At the DFT (LDA) level, FeCoPtNi (P2/m, #10) shows a formation energy from the elements of -0.02 eV per atom.
According to DFT-PBE, HfRuSi (F-43m, #216) has a formation energy from the elements of -0.39 eV per atom.